With r2SCAN, we obtain for a (130)-oriented Nb3GaN surface (space group Cmcm, no. 63) a surface energy γ of 1.76 J m⁻².

Calculations on MoCoGe (space group Pnma) with r2SCAN yield an atomic volume of 13.3 Å^3/atom.

With r²SCAN+rVV10, we obtain for Cs4SrSn3Se9 (space group R3, no. 146) a crystal density of 4.71 g cm⁻³, a ΔE vs. competing phases of -14 meV atom⁻¹ and an E_coh of 3.48 eV per atom.

With r2SCAN, we obtain for the (10-10) surface of Eu3H (space group P63/mcm) a work function of 2.71 eV.